First-principles data

Nb1 Si2 (P6_222), vacancy-mediated migration of W, replacing niobium, with a niobium-site vacancy as its partner by PBEsol on r²SCAN geometries (remark: the same calculation in r2SCAN missed its lab check) -> activation energy of diffusion at a fixed vacancy concentration 5.21 eV
ZrB2 (P6/mmm), Be migration by the vacancy mechanism, on Zr's site, paired with a vacancy of Zr by optB86b-vdW on r²SCAN geometries (remark: the same calculation in r2SCAN missed its lab check; may not be converged with the cell's size; an upper bound) -> activation energy of diffusion at a fixed vacancy concentration 4.26 eV
V2AlC (P63/mmc), Au migration by the vacancy mechanism, on Al's site, paired with a vacancy of Al by DFT-r2SCAN (remark: this method missed its lab check) -> activation energy of diffusion at a fixed vacancy concentration 0.79 eV
C1 Hf1 (Fm-3m), vacancy-mediated migration of Ti, replacing hafnium, with a hafnium-site vacancy as its partner by PBEsol on r²SCAN geometries (remark: the same calculation in r2SCAN missed its lab check; a lower path may be missing) -> activation energy of diffusion at a fixed vacancy concentration 5.14 eV
Al3 Ni2 (P-3m1), vacancy-mediated migration of Mn, replacing nickel, with a nickel-site vacancy as its partner by DFT-r2SCAN (remark: this method missed its lab check; the whole cell distorts, so it may depend on the cell's size) -> activation energy of diffusion at a fixed vacancy concentration 2.50 eV
Al2 Au1 (Fm-3m), vacancy-mediated migration of K, replacing aluminum, with an aluminum-site vacancy as its partner by optB86b-vdW on r²SCAN geometries (remark: the same calculation in r2SCAN missed its lab check; may not be converged with the cell's size) -> activation energy of diffusion at a fixed vacancy concentration -0.21 eV
RhAl (Pm-3m), Mg migration by the vacancy mechanism, on Al's site, paired with a vacancy of Al by optB86b-vdW on r²SCAN geometries (remark: the same calculation in r2SCAN missed its lab check) -> activation energy of diffusion at a fixed vacancy concentration 2.11 eV